Computed values

compound & space group & case & theory & remark & result \\
\hline
Zn$_2$BaCs$_2$Se$_4$ & C2/m, monoclinic & - & r2SCAN+D3(BJ) & doubtful: it includes the strain energy of another functional's geometry & energy of formation -1.40 eV per atom \\
AuNaLi$_2$O & P4/mmm, tetragonal & - & MACE-MPA-0 (machine-learned potential) & without LO-TO splitting & top optical phonon 479 cm⁻¹ \\
orthorhombic tricopper germanide & - & +1.5% (001) biaxial strain, out-of-plane dimension fixed & DFT-PBEsol & without LO-TO splitting & top optical phonon 224 cm⁻¹ \\
Sc5FeTe6 & P-31m & - & rev-vdW-DF2 & - & density of states within about 0.4 eV of the Fermi level 0.782 states/eV per atom; spin polarisation near the Fermi level -23.77 %; largest spin moment on one atom 2.549 μB \\
Na3SbS4 & P-43m & - & DFT-HSE06 & without LO-TO splitting & top optical phonon 372 cm⁻¹ \\
Mg2AsP3 & C2 & - & DFT-PBEsol & - & transverse speed of sound in a polycrystal 2.671 km/s; elastic Debye temperature 318.7 K \\
CuScBaTe$_3$ & P2$_1$/m, monoclinic & - & DFT-PBEsol & - & bulk modulus 40 GPa \\
Ag$_2$Au$_3$ & C2/m, monoclinic & +1.2% (001) biaxial strain & DFT-r2SCAN & - & density of states within about 0.2 eV of the Fermi level 0.251 states/eV per atom; energy relative to the unstrained cell 1.594 meV/atom; mean in-plane stress, positive in tension 1.201 GPa \\
Sc5Al3N8 & Pmmm & - & AM05 & doubtful: it includes the strain energy of another functional's geometry & energy of formation -1.83 eV per atom \\
MgSc2B6 & P6/mmm & - & DFT-PBEsol & - & volume 9.7 Å³ per atom \\
CsRb3Te2 & P-4m2 & - & WC & - & hole mass (harmonic mean over directions) 1.950 m_e; shear modulus (Hill average) 5.18 GPa; Young's modulus (Hill average) 13.59 GPa; elastic constant C11 18.89 GPa; elastic constant C12 9.32 GPa \\
Al3Ga2N4P & Imm2 & - & DFT-r2SCAN & - & mean distance from Ga to its 2 nearest neighbours 1.970 Å \\
CuKCl$_2$ & I$\bar{4}$2d, tetragonal & -1.5% (001) biaxial strain & r2SCAN+D4 & without LO-TO splitting & top optical phonon 273 cm⁻¹ \\
GeSiO$_4$ & I$\bar{4}$, tetragonal & - & DFT-HSE06 & - & density 2.896 g/cm³; mean distance to the nearest neighbour 1.637 Å; lattice constant a 5.030 Å; lattice constant c 7.465 Å; mean distance from the Ge site to its 4 nearest neighbours 1.732 Å \\
Sn$_2$PbBaF$_8$ & Imm2, orthorhombic & - & HLE17 & - & theoretical band gap 4.78 eV \\
ZnZr3 & Pmmn & on the lattice of MgZr3 & DFT-PBEsol & - & resistivity at 300 K 143.1 μΩ cm \\